Computed values

[r2SCAN+rVV10] a free-standing (101) film of 8 cation layers cut from polar orthorhombic (Pca21) ZrO2, polar axis c, with 1 × (O replaced by 2 F) on each face per 37 Å² cell, faces named by its polarization as cut (remark: not checked against measurements; the film left that phase as it relaxed, and what it became depends on the search): excess stress per surface in the direction of the 5.06 Å cell edge (positive values tensile) = -2.18 N/m, surface excess stress per side of the slab, at right angles to the 5.06 Å cell axis (negative if compressive) = 1.48 N/m, magnitude of the shear component of the excess stress per face along the 5.06 Å axis = 0.03 N/m
[HSE06 ΔSCF on r2SCAN geometries] α-quartz silica, (Zr(Si) + F(O)) complex, charge +1, atom: O with 1 Si at 1.62 Å and 1 Zr at 1.90 Å, 1.9 Å from the defect (remark: such values missed their lab check): O 1s BE shift vs. pristine crystal = -0.10 eV